Computed values

Crystal	Case	Theory	Remark	ETS − EIS, with the reactants adsorbed separately as the initial state [eV]
the reaction Ru(tmm)(CO)3* + O* → Ru(tmm)(CO)2* + CO2* on Ru(10-11)	tmm: trimethylenemethane	r2SCAN+rVV10//rev-vdW-DF2	the same calculation in rev-vdW-DF2 missed its lab check; only an estimate, as no saddle converged	2.00
the reaction SiH4* + F* → SiH3* + HF* on Mo(110) precovered with 7.1 F per nm²	1.12 nm² cell	optB88-vdW//rev-vdW-DF2	the same calculation in rev-vdW-DF2 missed its lab check on clean surfaces' barriers; the layer rearranges into a higher form than its reference, and a lower one may exist; an adsorbed state may be short-lived; it may split as it lands; only an estimate, as no saddle converged	1.43
the reaction C2H5* + O* → CH3CH* + OH* on Rh(211)	-	rev-vdW-DF2	this method missed its lab check	1.15
reaction CCHCH₂CCCH₂CH₂CHO* + O* → CCHCH₂CCCH₂CH₂CO* + OH* on the Ir(211) surface	-	RPBE//rev-vdW-DF2	-	1.58